DFT results

crystal & symmetry & system & functional & remark & result \\
\hline
tetradymite-type Sb$_2$SeTe$_2$ & - & -1.5% uniaxial strain along [11-20] & PET-MAD-S 1.6+D3(BJ) (machine-learned potential) & - & min. optical phonon freq. at Γ (imag. as negative) 43.96 cm^-1 \\
PbSe & - & isolated sheet, on the lattice of SnSe & r2SCAN & doubtful: it relaxed to a cell whose proportions differ from the given one's by over 8% & min. optical phonon freq. at Γ (imag. as negative) -46.79 cm^-1 \\
Mo$_2$W & P$\bar{3}$m1, no. 164 & -2.4% uniaxial strain along [0001] & PBEsol & - & min. optical phonon freq. at Γ (imag. as negative) 172.1 cm^-1 \\
B$_2$AlP$_2$As & P3m1, no. 156 & - & PET-MAD-S 1.6 (machine-learned potential) & - & min. optical phonon freq. at Γ (imag. as negative) 110.0 cm^-1 \\
zincblende HfC & F$\bar{4}$3m, no. 216 & -1.2% uniaxial strain along [111] & PBEsol & - & min. optical phonon freq. at Γ (imag. as negative) 559.7 cm^-1 \\
InLu$_3$N$_4$ & I4/mmm, no. 139 & - & PBEsol & - & min. optical phonon freq. at Γ (imag. as negative) 117.5 cm^-1 \\
Cs2HgF4 & I4/mmm & +3% biaxial strain in the (001) plane & LDA & - & min. optical phonon freq. at Γ (imag. as negative) 29.06 cm^-1; mean electronic dielectric constant ε$_∞$ 2.818 \\
AlGaAu$_6$H$_{12}$ & R$\bar{3}$m, no. 166 & - & SevenNet-l3i5 (machine-learned potential) & - & min. optical phonon freq. at Γ (imag. as negative) -75.21 cm^-1 \\
GaCuSSe & Cc, no. 9 & - & PET-OMat-S (machine-learned potential) & - & min. optical phonon freq. at Γ (imag. as negative) 67.29 cm^-1 \\
WTiC & P3m1, no. 156 & at 5 GPa & PET-MAD-S 1.6 (machine-learned potential) & - & min. optical phonon freq. at Γ (imag. as negative) 177.6 cm^-1 \\
Zn$_3$MgS$_2$Se$_2$ & P3m1, no. 156 & - & PBE+D3 & - & min. optical phonon freq. at Γ (imag. as negative) 42.60 cm^-1 \\
MoWSe$_4$ & P$\bar{6}$m2, no. 187 & -1.2% biaxial strain in the (0001) plane & PBE+D3(BJ) & - & min. optical phonon freq. at Γ (imag. as negative) 29.48 cm^-1; mean electronic dielectric constant ε$_∞$ 13.70; polarization-averaged long-wavelength refractive index 3.702 \\